Simulation summary

r²SCAN run on SnZrTe (P4/nmm, No. 129) finished: calculated density = 7.61 g/cm^3, energy above the lowest-energy combination of other phases = -31 meV per atom, energy of cohesion = 4.52 eV per atom, total DOS at the Fermi energy = 0.22 per eV per atom; vs lab value: density = 7.826 g/cm³ (tetragonal, calculated from X-ray cell)